First-principles data

[MACE-MPA-0 (machine-learned potential)] Sr₂Pt₆Si (C2/m), +3% [100] uniaxial strain, lateral dimensions fixed: energy relative to the unstrained structure = 9.709 meV atom⁻¹, axial stress under uniaxial loading (tensile positive) = 5.259 GPa
[PET-MAD-S 1.6 (machine-learned potential)] Si₂GeC₃ (Cm), (100) biaxial strain, ε = +1.6%: energy relative to the unstrained structure = 9.227 meV atom⁻¹, mean in-plane normal stress in the tension-positive convention = 8.181 GPa
[SevenNet-l3i5 (machine-learned potential)] K₂PbCd₂Te₄ (C2/m), uniaxial strain ∥ [100]: +2%: energy relative to the unstrained structure = 1.022 meV atom⁻¹, axial stress under uniaxial loading (tensile positive) = 0.419 GPa
[PET-OMat-S (machine-learned potential)] ZnGa₂Se₄ (Fd3̄m), uniaxial strain ∥ [110]: -1.5%: energy relative to the unstrained structure = 1.069 meV atom⁻¹, axial stress under uniaxial loading (tensile positive) = -0.987 GPa
[PET-MAD-S 1.6 (machine-learned potential)] LaYSbBi (R3m), +2% [112̄0] uniaxial strain, lateral dimensions fixed: energy relative to the unstrained structure = 3.220 meV atom⁻¹, axial stress under uniaxial loading (tensile positive) = 1.562 GPa
[OFR2] Nb₆MnMg (Pm3̄), uniaxial strain ∥ [111]: -0.8%: energy relative to the unstrained structure = 0.323 meV atom⁻¹, axial stress under uniaxial loading (tensile positive) = -0.716 GPa
[PBEsol] Nb₁₂WO₃₃ (C2), (100) biaxial strain, ε = -1%: energy relative to the unstrained structure = 2.356 meV atom⁻¹, mean in-plane normal stress in the tension-positive convention = -2.510 GPa
[r2SCAN] In5Sn2 (C2/m), +1.5% uniaxial strain along [100], other dimensions held: energy relative to the unstrained structure = 1.245 meV atom⁻¹, axial stress under uniaxial loading (tensile positive) = 1.022 GPa
[PBEsol+U] ZnCl2, sheet, +0.75% biaxial strain in its plane: energy relative to the unstrained structure = 0.629 meV atom⁻¹, average in-plane stress (tensile positive) = 0.474 N/m
[PBEsol] Mg2Hg2SSe3 (R3m), +1.5% uniaxial strain along [1-100], other dimensions held: energy relative to the unstrained structure = 1.357 meV atom⁻¹, axial stress under uniaxial loading (tensile positive) = 1.121 GPa
[SevenNet-0+D3(BJ) (machine-learned potential)] stibnite Sb₂S₃, applied [001]–[010] shear of +2.25%: energy relative to the unstrained structure = 0.953 meV atom⁻¹, shear stress τ = 0.591 GPa
[SG4] Cu2ZnGeTe4 (Ama2), +0.75% uniaxial strain along [010]: energy relative to the unstrained structure = 0.280 meV atom⁻¹, axial stress under uniaxial loading (tensile positive) = 0.444 GPa
[r2SCAN] Sc3AlN4 (P2/m), -0.75% biaxial strain in the (100) plane: energy relative to the unstrained structure = 2.056 meV atom⁻¹, mean in-plane normal stress in the tension-positive convention = -3.773 GPa
[rigid-ion Morse (force field)] Sc₂O₃ (Pbca), (100) biaxial strain, ε = +1.2%: energy relative to the unstrained structure = 3.581 meV atom⁻¹, mean in-plane normal stress in the tension-positive convention = 4.041 GPa
[MACE-MPA-0 (machine-learned potential)] Cu₄SiGeTe₆ (Cm), (100) biaxial strain, ε = -2.4%: energy relative to the unstrained structure = 8.512 meV atom⁻¹, mean in-plane normal stress in the tension-positive convention = -2.122 GPa
[r2SCAN] InGa₃Al₂N₆ (C222), (001) biaxial strain, ε = -2%: energy relative to the unstrained structure = 7.828 meV atom⁻¹, mean in-plane normal stress in the tension-positive convention = -5.509 GPa